DFT results

Task: estimate the DD-RSH-CAM result for Gd on Pb's site in rock-salt PbSe (Fm-3m).
Answer: r_min(Gd–Se), charge state q = +1 2.92 Å and off-center displacement of Gd (charge state +1) 0.00 Å